DFT results

a free-standing (001) film of 10 cation layers cut from rutile (P42/mnm) TiO2, 2×2 cell, with 2 × (3 O replaced by 2 N) on each face per 84 Å² cell by r²SCAN+rVV10 (remark: not checked against measurements; these methods wrongly put other TiO2 phases below rutile) -> excess energy over bulk rutile (P42/mnm) and free NH₃ and H₂O at 0 K 932.7 meV per cation